DFT results

* monoclinic (P21/c) Hf0.5Zr0.5O2 with Ca on 3.12% of the cation sites and compensating vacancies on 1.56% of the O sites, clamped to the polar phase's (001) plane at -2% biaxial strain, in its own lowest orientation, one quasi-random Zr16Hf15CaO63 cell: r²SCAN+rVV10 monoclinic cell angle 97.9 deg, volume per cation 33.80 Å3, mean biaxial stress (tension positive) -9.7 GPa
* bond scission of adsorbed C₂H₂ that gives CHC* and H* on iridium (211): harmonic transition-state theory on r²SCAN+rVV10//rev-vdW-DF2 (remark: the same calculation in rev-vdW-DF2 missed its lab check on barriers) log₁₀ of the forward rate constant kf (s⁻¹) at 200 °C 9.4, log₁₀ of the forward rate constant kf (s⁻¹) at 300 °C 10.1, log₁₀ of the forward rate constant kf (s⁻¹) at 400 °C 10.6, base-10 logarithm of the per-site reverse rate constant in s⁻¹ at 300 °C and unit coverages 5.0, log10 of the reactive sticking probability at 300 °C 0.0
* non-crystalline InGaZnO₄, Ga atom (bonded to 5 O; 3.18 Å from the defect) at an O vacancy (charge +2; the missing O was bonded to 2 In and 1 Ga; nearest metals Ga at 2.4 Å, In at 2.5 Å, In at 2.5 Å, Ga at 3.0 Å and Zn at 3.1 Å): DFT (r2SCAN) (remark: such values missed their lab check; a learned potential made the glass) C_Q(⁷¹Ga) 5.2 MHz, EFG asymmetry parameter η 0.46
* bond scission of adsorbed COH that gives CO* and H* on ruthenium (101̄1): optB88-vdW//rev-vdW-DF2 (remark: the same calculation in rev-vdW-DF2 missed its lab check) Ea from the adsorbed reactant 1.02 eV
* amorphous SiO2 with 4.1 OH per nm², carrying the product of O-H* + MoCp2H2 → O-MoH(C5H5)2* + H2, reaction MoH(C5H5)2* + H2 → MoH2(C5H5)2* + H* (with that H on an atom that held the fragment), 1.45 nm² cell, gas at 10 Pa: transition-state theory on rev-vdW-DF2//r²SCAN+rVV10 (remark: not checked against measurements; an approximate top, which may be no true saddle; one patch of a glass that a learned potential made; the precursor's own reaction is doubtful; the slab has a lower form) Arrhenius activation energy at 250 °C, relative to the adsorbed state 1.21 eV, log10[k(250 °C)/s⁻¹] for the adsorbed precursor state reacting 0.0, log10(forward TOF / s⁻¹) at 250 °C, without the back reaction -7.5
* ZnTe (zinc telluride) (F4̄3m, #216), (111) CTB, rotational twin, free-electron concentration 2×10²⁰ cm⁻³: DFT (r2SCAN) (remark: not checked against measurements) planar fault energy 11.8 mJ/m²
* β-Si₃N₄(0001) substrate with reactive-site densities of 6.0 NH₂/nm² and 6.0 NH/nm², reaction N-GaEt2* + NH3 → N-GaEt(NH2)* + C2H6 (co-reactant's ligand exchange; following N-H* + GaEt3 → N-GaEt2* + C2H6; the grafted Ga is bonded to one N and one NH2 of the surface), 1.50 nm² slab cell: ωB97M-V//r²SCAN+rVV10 (remark: r2SCAN+rVV10 missed its lab check on barriers) activation energy from the adsorbed state 1.71 eV, transition-state energy relative to the separated reactants 1.29 eV, activation energy of the reverse reaction starting from an intermediate 2.51 eV
* rutile titanium(IV) oxide (P4₂/mnm, #136), H interstitial (Hᵢ), charge 0, spin 1/2, about C1 symmetry, nucleus: O with 3 Ti at 1.88 to 1.98 Å, 1.98 Å from the atom with the most spin: hybrid DFT (HSE06) isotropic ¹⁷O HFCC 7.06 MHz, axial component of the ¹⁷O hyperfine tensor, (A∥ − A_iso)/2 -3.66 MHz, oxygen-17 quadrupole coupling constant (QCC) 1.21 MHz, EFG asymmetry parameter η 0.88, local spin population from Voronoi analysis 0.019 electrons, s-projected spin magnetization within the atom's PAW sphere -0.001 electrons
* breakdown of CH₂C(CH₂)N already adsorbed on copper (111) into CH₂CN* and CH₂*: harmonic transition-state theory on RPBE//rev-vdW-DF2 log₁₀ of the forward rate constant kf (s⁻¹) at 200 °C 1.2, log₁₀ of the forward rate constant kf (s⁻¹) at 300 °C 3.4, log₁₀ of the forward rate constant kf (s⁻¹) at 400 °C 5.0, base-10 logarithm of the per-site reverse rate constant in s⁻¹ at 300 °C and unit coverages 5.8
* bare Al(111), Cl atom (bonded to B, and to Al of the surface; one of 2 alike) of intact adsorbed BCl3, coverage 0.91 per nm²: r²SCAN on r²SCAN+rVV10 geometries Q_Bader of Cl (ground state) -0.77 e, QTAIM charge of Cl in the presence of the core hole, including the hole's charge -0.12 e, Bader electron gain ΔN of the adsorbate in response to core ionization (overestimates the transferred charge) 0.46
* reaction Si(NH₂)₄(g) + e⁻ → Si(NH₂)₃⁻(g) + NH₂(g): PBE0-D3(BJ)//ωB97X-D3(BJ) (remark: not checked against measurements) thermodynamic threshold energy at 0 K 4.04 eV
* nitrided SiO2 on the polar faces of 4H-SiC, Si atom (bonded to 4 C at 1.85 to 1.91 Å; 4.8 Å from the defect's centre; 5.8 Å into the 4H-SiC from the interface at the Si face (0001) of 4H-SiC) at interstitial H (charge -1; 2.5 Å into the 4H-SiC from the interface at the Si face (0001) of 4H-SiC) in a stack: r²SCAN ΔSCF on HSE06 geometries (remark: atoms' shifts narrowly missed their lab check; one small model of the interface; the frozen core made Si's shifts 12% too large in test molecules) change in the same atom's Si 2p binding energy on introducing the defect -0.38 eV
* BCl/Co(0001) adsorption system: RPBE//rev-vdW-DF2 (remark: the same calculation in rev-vdW-DF2 missed its lab check) reaction energy to form it from the gases BH₃, HCl and H₂ -1.61 eV
* a-InZnO (In:Zn = 1:5), In atom (neighbours O at 2.10, 2.10, 2.11, 2.14 and 2.16 Å; nearest metal Zn at 2.94 Å; 4.99 Å from the defect) at an O vacancy (charge +1; the missing O was bonded to 2 In and 2 Zn; nearest metals In at 2.0 Å, Zn at 2.1 Å, In at 2.5 Å, Zn at 2.6 Å and Zn at 3.4 Å): DFT (r2SCAN) (remark: not checked against measurements; a learned potential made the glass; it may ionize in a larger cell; this method's Ga and In couplings were 30 to 70% too small in two measured radicals; the isotropic part lacks core polarization; this form is never the stable one in HSE06) Fermi contact term for ¹¹⁵In 136 MHz, smallest-magnitude principal value of the ¹¹⁵In hyperfine tensor 132 MHz, ¹¹⁵In hyperfine coupling tensor principal component (intermediate in magnitude) 132 MHz, largest-magnitude eigenvalue of the In-115 hyperfine matrix 145 MHz
* Ge (germanium) (Fd3̄m, #227), Sb_Ge at the perfect screw dislocation, Burgers vector 1/2⟨110⟩, line along ⟨110⟩, core structure: glide set, reconstructed with a double period, one defect per 16.1 Å of line: HSE06 on r²SCAN geometries (remark: not checked against measurements; an electronic state is unsure) stable q (core site, EF 48% of the way from VBM to CBM) 1 e, ground-state charge of the defect in bulk material away from the dislocation, Fermi level 48% of the gap above the valence band edge 1 e
* amorphous HfO₂ with an unpassivated surface, ligand transfer O* + SiF4 → O-SiF3* + F*, which hands F to a top Hf atom (originally bonded to 5 O), lateral cell area of 1.19 nm²: rev-vdW-DF2//r²SCAN+rVV10 (remark: not checked against measurements; one patch of a glass that a learned potential made) energy of the product relative to the separated reactants -2.21 eV, reaction energy relative to the separated reactants, at the most favorable site found -2.56 eV
* formation of the ZrCl(NH₂)₂⁺/Cl⁻ ion pair in electron collisions with free ZrCl₂(NH₂)₂ molecules: CCSD(T)//ωB97X-D3(BJ) (remark: not checked against measurements) thermodynamic threshold energy at 0 K 8.03 eV
* Al-terminated Al₃Ta(110) surface with one Al atom at 5.3 Å depth replaced by Sn: BEEF-vdW on rescaled rev-vdW-DF2 geometries (remark: the same calculation in rev-vdW-DF2 missed its lab check on pure metals) impurity formation energy E_form for Sn in place of Al, relative to the elemental solids α-Sn and Al 1.24 eV
* an O vacancy with added NH near the interface of amorphous HfO2 on amorphous In2O3, 0.0 Å into the amorphous HfO2 from interface 1: hybrid DFT (HSE06) (remark: one site in one model; a metastable level; the glass itself may hold the carrier; the passivant doesn't stay bonded at the defect; its depth differs with its charge; this method missed its lab check) (+2/+1) charge transition level above the VBM of amorphous In₂O₃ 2.01 eV
* isolated neutral Cu–Re atom pair, unrestricted formalism, lowest electronic state obtained: scalar-relativistic r²SCAN expectation value of S² at a separation of 0.35 Å 0.00, expectation value of S² at a separation of 0.4 Å 0.00, expectation value of S² at a separation of 0.45 Å 0.00, expectation value of S² at a separation of 0.5 Å 0.00, expectation value of S² at a separation of 0.6 Å 2.49, expectation value of S² at a separation of 0.7 Å 2.04
* gaseous Sb(CF3)3, name: tris(trifluoromethyl)antimony: ωB97X-D3(BJ) Hirshfeld charge on Sb 0.33 e, Hirshfeld charge on each trifluoromethyl ligand -0.11 e
* a Ge dangling bond (backed by two Si and one Ge) near the interface of SiO2 on relaxed Si0.5Ge0.5(001), 1.4 Å into the Si0.5Ge0.5 from interface 1, total charge 0, reaction: Ge• + H2 → Ge-H + H: HISS + transition-state theory with a kT/h prefactor (remark: one path at one site in one model; the released atom ends up bonded, not free; an end point may not be fully relaxed; the same calculation in HSE06 missed its lab check) log10 of the ZPE-corrected forward rate constant in s⁻¹ at 125 °C -2.4, log10 of the ZPE-corrected forward rate constant in s⁻¹ at 400 °C 4.1, log10 of the reverse-reaction rate per second with zero-point vibrational energy correction, 125 °C 3.1, log10 of the reverse-reaction rate per second with zero-point vibrational energy correction, 400 °C 7.4
* CCN adsorbed on Si-terminated tetragonal WSi2(112): r²SCAN+rVV10//rev-vdW-DF2 (remark: the same calculation in rev-vdW-DF2 missed its lab check) reaction energy to form it from the gases CH₄, NH₃ and H₂ 3.91 eV
* c-[C(C)CCHCHCH]* → CCHCHCHCC* on Rh(111): optB88-vdW//rev-vdW-DF2 (remark: the same calculation in rev-vdW-DF2 missed its lab check) Ea from the adsorbed reactant 0.71 eV